Computed values

r²SCAN predicts that Na4CdAs2 in R-3m, no. 166 (ε_biax = -1.2% in the (0001) plane) has a mean atomic volume of 28 A^3/atom.